{"formula": "elementary step CH3CH(CH3)OH(ad) → CH3CH(CH2)OH(ad) + H(ad) on acac-modified Rh(111) (ligand density 1.9 nm⁻²)", "case": "1.57 nm² cell, acac: acetylacetonate", "xc": "harmonic transition-state theory on rev-vdW-DF2", "remark": "this method missed its lab check on clean surfaces' barriers; any barrier to entering the layer is left out; may be too fast, as any rise to the separated fragments isn't counted", "log10 of the reaction probability per collision from the gas (300 °C, if the layer doesn't block it)": -1.4}
{"formula": "conversion of adsorbed HCOOH to adsorbed CHOH plus adsorbed oxygen on Ru(0001) covered beforehand by 1.3 DMPD per nm²", "case": "1.59 nm² cell, dmpd: 2,4-dimethylpentadienyl", "xc": "harmonic transition-state theory on r²SCAN+rVV10//rev-vdW-DF2", "remark": "the same calculation in rev-vdW-DF2 missed its lab check on clean surfaces' barriers; any barrier to entering the layer is left out", "log10 of the reaction probability per collision from the gas (300 °C, if the layer doesn't block it)": -2.0}
{"formula": "reaction Ti(N(CH3)2)2Cl2* → Ti(N(CH3)2)2Cl* + Cl* on Si-terminated C54-TiSi2(111) precovered with 17.6 Ti per nm²", "case": "lateral cell area: 1.36 nm²", "xc": "harmonic transition-state theory on rev-vdW-DF2", "remark": "this method missed its lab check on clean surfaces' barriers; the program warned about an electronic state; may be too fast, as any rise to the separated fragments isn't counted", "log10 of the reaction probability per collision from the gas (300 °C)": 0.0}
{"formula": "the reaction Ru(acac)2(CO)2* → Ru(CH3C(O)CC(CH3)O)(acac)(CO)2* + H* on Al-terminated RuAl(100) precovered with 1.9 CH3CH(CH2)CH3 per nm²", "case": "1.61 nm² cell, acac: acetylacetonate", "xc": "harmonic transition-state theory on optB88-vdW//rev-vdW-DF2", "remark": "the same calculation in rev-vdW-DF2 missed its lab check on clean surfaces' barriers; any barrier to entering the layer is left out; may be too fast, as any rise to the separated fragments isn't counted", "log10 of the reaction probability per collision from the gas (300 °C, if the layer doesn't block it)": 0.0}
{"formula": "dissociation of adsorbed RhF6 into adsorbed RhF5 and F on Al/Rh-terminated RhAl(110) at a preadsorbed Rh coverage of 15.8 nm⁻²", "case": "lateral cell area: 1.01 nm²", "xc": "harmonic transition-state theory on RPBE//rev-vdW-DF2", "remark": "the surface itself rearranges; may be too fast, as any rise to the separated fragments isn't counted", "log10 of the reaction probability per collision from the gas (300 °C)": 0.0}
{"formula": "reaction MoH2Cp2* → MoH2(cyclo[CCHCHCHCH])(Cp)* + H* on Si-terminated tetragonal MoSi2(112) precovered with 4.8 I per nm²", "case": "lateral cell area: 1.65 nm²", "xc": "harmonic transition-state theory on optB88-vdW//rev-vdW-DF2", "remark": "the same calculation in rev-vdW-DF2 missed its lab check on clean surfaces' barriers; the surface itself rearranges; the layer rearranges into a higher form than its reference, and a lower one may exist; any barrier to entering the layer is left out; may be too fast, as any rise to the separated fragments isn't counted", "log10 of the reaction probability per collision from the gas (300 °C, if the layer doesn't block it)": -5.8}
{"formula": "dissociation of adsorbed Rh(CH2CHCH2)(CO)2 into adsorbed Rh(CH2CCH2)(CO)2 and adsorbed H on Si-terminated MnP-type RhSi(011) (axes b < a < c) precovered with 12.6 Si atoms/nm²", "case": "lateral cell area: 1.58 nm²", "xc": "harmonic transition-state theory on optB88-vdW//rev-vdW-DF2", "remark": "the same calculation in rev-vdW-DF2 missed its lab check on clean surfaces' barriers; the barrier may be too high, as the path starts above the reactants' lowest state; the search may have missed a lower arrangement of the layer; may be too fast, as any rise to the separated fragments isn't counted", "log10 of the reaction probability per collision from the gas (300 °C)": -4.0}
{"formula": "reaction Ti(N(CH3)2)2Cl2* → Ti(N(CH3)2)2Cl* + Cl* on Al-terminated γ-TiAl(110) precovered with 3.7 CH3CH(CH2)CH3 per nm²", "case": "lateral cell area: 1.37 nm²", "xc": "harmonic transition-state theory on RPBE//rev-vdW-DF2", "remark": "the surface itself rearranges; may include the slab's own magnetism; the layer rearranges into a higher form than its reference, and a lower one may exist; may include a further rebuilding of the surface; getting through the layer probably has a higher barrier; may be too fast, as any rise to the separated fragments isn't counted", "log10 of the reaction probability per collision from the gas (300 °C, if the layer doesn't block it)": -51.1}
{"formula": "*MoO2I2 → *MoOI2 + *O on Mo(110) predosed with aluminum to 14.3 atoms nm⁻²", "case": "lateral cell area: 1.12 nm²", "xc": "harmonic transition-state theory on r²SCAN+rVV10//rev-vdW-DF2", "remark": "the same calculation in rev-vdW-DF2 missed its lab check on clean surfaces' barriers; may be too fast, as any rise to the separated fragments isn't counted", "log10 of the reaction probability per collision from the gas (300 °C)": 0.0}
{"formula": "elementary step TaCl5* → TaCl4* + Cl* on Al3Ta(110) (Al termination) with C2H5 pre-adsorbed at 5.0 per nm²", "case": "lateral cell area: 1.4 nm²", "xc": "harmonic transition-state theory on RPBE//rev-vdW-DF2", "remark": "the layer rearranges into a higher form than its reference, and a lower one may exist; no saddle was found on the path; may be too fast, as any rise to the separated fragments isn't counted", "log10 of the reaction probability per collision from the gas (300 °C, if the layer doesn't block it)": -15.4}
{"formula": "the reaction Ir(MeCp)(chd)* → Ir(MeCp)* + chd* on Ir(111) precovered with 3.7 NH per nm²", "case": "1.61 nm² cell, chd: 1,3-cyclohexadiene", "xc": "harmonic transition-state theory on RPBE//rev-vdW-DF2", "remark": "the layer has a lower arrangement that the search missed; the search may have missed a lower arrangement of the layer; the path may rise further; only an estimate, as no saddle converged; may be too fast, as any rise to the separated fragments isn't counted", "log10 of the reaction probability per collision from the gas (300 °C, if the layer doesn't block it)": -20.1}
{"formula": "dissociation of adsorbed Al(CH3)2Cl into adsorbed Al(CH3)2 and Cl on Al/Sc-terminated Al3Sc(111) at a preadsorbed Sc coverage of 10.3 nm⁻²", "case": "lateral cell area: 1.16 nm²", "xc": "harmonic transition-state theory on r²SCAN+rVV10//rev-vdW-DF2", "remark": "the same calculation in rev-vdW-DF2 missed its lab check on clean surfaces' barriers; may include the slab's own magnetism; no saddle was found on the path; may be too fast, as any rise to the separated fragments isn't counted", "log10 of the reaction probability per collision from the gas (300 °C)": 0.0}
{"formula": "reaction Co(tmeda)Cl2* → Co(tmeda)Cl* + Cl* on Si-terminated CoSi2(111) precovered with 2.7 N(CH3)2 per nm²", "case": "1.49 nm² cell, tmeda: tetramethylethylenediamine", "xc": "harmonic transition-state theory on optB88-vdW//rev-vdW-DF2", "remark": "the same calculation in rev-vdW-DF2 missed its lab check on clean surfaces' barriers; only an estimate, as no saddle converged; may be too fast, as any rise to the separated fragments isn't counted", "log10 of the reaction probability per collision from the gas (300 °C, if the layer doesn't block it)": 0.0}
{"formula": "ZnCl2* → ZnCl* + Cl* on W(110)", "xc": "harmonic transition-state theory on r²SCAN+rVV10//rev-vdW-DF2", "remark": "the same calculation in rev-vdW-DF2 missed its lab check on barriers; no saddle was found on the path", "log10 of the reaction probability per collision from the gas (300 °C)": 0.0}
{"formula": "reaction AlH3(N(CH3)3)* → AlH2(N(CH3)3)* + H* on Al-terminated Al3Ti(110) precovered with 6.4 I per nm²", "case": "lateral cell area: 1.4 nm²", "xc": "harmonic transition-state theory on rev-vdW-DF2", "remark": "this method missed its lab check on clean surfaces' barriers; the layer has a lower arrangement that the search missed; any barrier to entering the layer is left out; may be too fast, as any rise to the separated fragments isn't counted", "log10 of the reaction probability per collision from the gas (300 °C, if the layer doesn't block it)": 0.0}
{"formula": "surface reaction Si3H8_ad → SiH3SiH2SiH2_ad + H_ad on Si-terminated WSi2(112) (tetragonal phase) in the presence of 8.0 coadsorbed Cl per nm²", "case": "lateral cell area: 1.24 nm²", "xc": "harmonic transition-state theory on optB88-vdW//rev-vdW-DF2", "remark": "the same calculation in rev-vdW-DF2 missed its lab check on clean surfaces' barriers; the layer has a lower arrangement that the search missed; the surface itself rearranges; counts from the reactant's rearranged layer; the top may be too high, as its layer is in a higher form than the reactant's; may include a further rebuilding of the surface; any barrier to entering the layer is left out", "log10 of the reaction probability per collision from the gas (300 °C, if the layer doesn't block it)": -8.8}